Calculations on an As2TeS6(20-1) slab [C2/m, monoclinic] with r2SCAN+D4 yield a surface energy of 0.15 J/m2.
With r²SCAN, we obtain for a Tb3Pt2In3(11-21) slab [P-62m, hexagonal] a surface energy of 1.10 J/m2.
With r2SCAN+rVV10, we obtain for the (112) surface of AgCuZnSnTe4 [I-4] (remark: may be polar) a surface energy of 0.48 J/m2.
Calculations on a β-NaFeO2-type lithium indium disulfide(100) slab with r²SCAN yield a surface energy of 0.57 J/m2.
With r2SCAN+rVV10, we obtain for a Cd4Te6O13Cl6(01-1) slab [P-1, triclinic] a surface energy of 0.47 J/m2.
Calculations on a LiScSb(112) slab [P4/nmm, tetragonal] with r2SCAN+rVV10 yield a surface energy of 0.96 J/m2.
With r²SCAN, we obtain for a K6MgO4(21-30) slab [P63mc, hexagonal] a surface energy of 0.36 J/m2.
Calculations on a Ce3TlO(310) slab [Pm-3m, cubic] with r2SCAN+rVV10 yield a surface energy of 1.22 J/m2.
With r2SCAN+rVV10, we obtain for a KAg2Te2(101) slab [P21/m, monoclinic] a surface energy of 0.40 J/m2.
With r²SCAN, we obtain for the (111) surface of AgRuTe4 [P2/m] a surface energy of 0.33 J/m2.
Calculations on a Ti4TaIr(20-1) slab [C2/m, monoclinic] with r²SCAN yield a surface energy of 2.17 J/m2.
With r²SCAN, we obtain for a CoBe3(001) slab [P4/mmm, tetragonal] a surface energy of 2.43 J/m2.
Calculations on a Ti2Si(312) slab [I4/mcm, tetragonal] with LDA yield a surface energy of 2.54 J/m2.
With r²SCAN, we obtain for a double perovskite Ba2ScNbO6(210) slab [Fm-3m, cubic] a surface energy of 1.32 J/m2.
Calculations on a Ti3TaAl2C2(10-11) slab [P3m1, trigonal] with r2SCAN+rVV10 yield a surface energy of 2.65 J/m2.
Calculations on a Zr5O2(22-1) slab [C2/c, monoclinic] with r²SCAN yield a surface energy of 1.80 J/m2.
With GGA-PBEsol, we obtain for a TiVC2(10-14) slab [R-3m, rhombohedral] a surface energy of 1.65 J/m2.
Calculations on the (010) surface of TaMo [Cmmm] with r²SCAN yield a surface energy of 2.72 J/m2.
With r²SCAN, we obtain for a Ti2Zn2Al(100) slab [Cmmm, orthorhombic] a surface energy of 1.91 J/m2.
Calculations on a CrTe5(100) slab [P2/m, monoclinic] with r2SCAN+rVV10 yield a surface energy of 0.22 J/m2.
With r²SCAN, we obtain for a BaPtZn(210) slab [Pnma, orthorhombic] (remark: perhaps lowered by a distortion) a surface energy of 0.56 J/m2.
With r2SCAN+rVV10, we obtain for an IrAsTe(201) slab [P213, cubic] a surface energy of 1.66 J/m2.
Calculations on a Hf4O(131) slab [Cmce, orthorhombic] with r2SCAN+rVV10 yield a surface energy of 2.46 J/m2.
Calculations on an AgAu31S16(01-15) slab [R-3m, rhombohedral] with r²SCAN (remark: perhaps lowered by a distortion) yield a surface energy of 0.48 J/m2.